Calculated properties

compound & case & method & remark & E$_{A}$ (Arrhenius) for volatile product desorption at 400 °C [eV] & base-10 logarithm of the product desorption rate constant in s⁻¹ at 400 °C \\
\hline
amorphous Si$_{3}$N$_{4}$ with 4.3×10¹⁴ cm⁻² NH$_{2}$ and 4.3×10¹⁴ cm⁻² NH & reaction N-H* + MoCl5 → N-MoCl4* + HCl at a full inhibitor layer of acetic acid (bound by AcOH + NH2* → C2H3O2* + NH3; 4.3 per nm²), less one molecule per cell,, 1.16 nm² surface unit cell, gas-phase pressure of 10 Pa & transition-state theory on HSE06-D3(BJ)//r²SCAN+rVV10 & not checked against measurements; its edge-sharing tetrahedra may be unusually reactive; one patch of a glass that a learned potential made; the by-product is still bonded; the slab has a lower form; with estimated vibrations & 0.55 & 11.9 \\